Calculated properties

formula & method & work of separation [J/m²] & shortest distance across [Å] & contact potential [eV] \\
\hline
cubic Cu(110) covered by hexagonal MnAs(10$\bar{1}$0), coincidence cell 4 & r2SCAN+rVV10 & 2.06 & 2.39 & 0.349 \\